Compound  Space group  Case  Functional  Remark  Result  measured
CsLuS2  P63/mmc, hexagonal  -  DFT-HSE06  -  computed electronic band gap 3.1 eV  -
SrPtF6  R-3, rhombohedral  -  DFT-r2SCAN  -  volume per atom 16 Å3/atom  -
Cs2TiW3O12  R-3m, rhombohedral  -  DFT-r2SCAN  -  heat of formation -2.6 eV per atom  -
CsCu2As  I41/amd, tetragonal  -  DFT-HSE06  -  computed electronic band gap 2.0 eV  -
BaTe2  I4/mcm  -  DFT-r2SCAN  -  heat of formation -1.4 eV per atom  -
H2SiO  I41  -  r2SCAN+D4  -  calculated density 1.51 g/cm3; formation energy with respect to competing phases 68 meV atom⁻¹  -
Cs2CoO3  P21/m, monoclinic  -  r2SCAN+U  -  computed electronic band gap 1.8 eV  -
LiAuF4  C2/c, monoclinic  -  DFT-r2SCAN  -  magnetic moment per atom 0.0 μB/atom  -
ZnMnS2  P3m1, trigonal  -  DFT-r2SCAN  -  magnetic moment per atom 0.0 μB/atom  -
YNi2Ga3  P6/mmm  -  DFT-r2SCAN  -  calculated density 7.44 g/cm3; formation energy with respect to competing phases 7 meV atom⁻¹; cohesive energy 4.26 eV per atom; DOS at the Fermi level 0.38 per eV per atom  -
Cs2AgBi  Cmcm  -  r2SCAN+rVV10  -  volume per atom 43 Å3/atom  -
Ra3Ho4O9  R32, rhombohedral  -  DFT-HSE06  4f levels left out  computed direct band gap 4.42 eV  -
MnI2·2H2O  C2/m, monoclinic  -  r2SCAN+U+rVV10  -  computed electronic band gap 3.7 eV  -
RbAuSb  Cmcm, orthorhombic  -  DFT-r2SCAN  -  magnetic moment per atom 0.0 μB/atom  -
NaPbIF2  I4mm, tetragonal  -  HSE06 with spin-orbit coupling  -  valence-band-edge valley splitting calculated with HSE06 46 meV; HSE06 lowest direct band gap minus fundamental band gap, both including spin–orbit coupling 0.15 eV  -
La6Sn3I2Cl4  P-3m1, trigonal  -  r2SCAN+rVV10  -  heat of formation -1.8 eV per atom  -
RbKMn2F6  Fm-3m, cubic  -  r2SCAN+U  -  computed direct band gap 4.35 eV  -
PbCr2O8  C2/m, monoclinic  -  a learned potential, which relaxed it where DFT didn't  -  relaxed volume (MLIP only) 13.85 Å3/atom; formation energy of the structure optimised solely with a machine-learnt potential -1.321 eV per atom; distance to the convex hull for the structure optimised solely with a machine-learnt potential 103 meV atom⁻¹  -
GdAc2O4Br  P4/mmm  -  r2SCAN+rVV10  the magnetic order is undecided  maximum local magnetic moment 6.91 μB; volume magnetization μ0M 0.51 T; energy of the lowest non-ferromagnetic order relative to the ferromagnetic state 0.0 meV per magnetic atom  -
MgSeO3  Pnma, orthorhombic  -  G0W0@r2SCAN  -  lowest direct QP gap from one-shot GW starting from r2SCAN 7.11 eV; smallest vertical gap minus band gap by single-shot GW on r2SCAN orbitals 0.32 eV  -
GeCl4  P21/c  -  r2SCAN+D4  -  magnetic moment per atom 0.0 μB/atom  -
alpha-CrO(OH)  R3m, rhombohedral  -  G0W0@r2SCAN  -  smallest direct QP gap between same-spin bands from single-shot GW on r2SCAN 4.35 eV; exchange splitting of the conduction band minimum from G0W0 on top of r2SCAN 0.00 eV; G₀W₀(r²SCAN) bandgap 4.31 eV; VBM spin splitting from G0W0 with an r2SCAN starting point 0.00 eV  CrO(OH) (phase not stated): optical gap 3.0 eV (n-type inner layer of passive film on Cr, pH 8.5 buffer, photocurrent spectroscopy)
Ba2(NO3)(OH)3  P-62m, hexagonal  -  DFT-HSE06  -  computed direct band gap 4.81 eV; calculated density 4.00 g/cm3; formation energy with respect to competing phases -10 meV atom⁻¹  -
CaCo2P2  I4/mmm, tetragonal  no spin  DFT-PBE  -  calculated density 4.85 g/cm3; cohesive energy 4.63 eV per atom; DOS at the Fermi level 1.03 per eV per atom  -